First-principles data

Crystal, System, Method, Remark, Energy barrier with respect to the adsorbed state [eV]
OH-terminated amorphous Al2O3 (7.2 OH nm⁻²), "reaction O-H* + PCl3 → O-PCl2* + HCl, 1.11 nm² cell", optB88-vdW//r2SCAN+rVV10, r2SCAN+rVV10 missed its lab check on barriers; a lower path may exist; includes a surface proton's move; one patch of a glass that a learned potential made; other bonds change too; the slab has a lower form, 0.80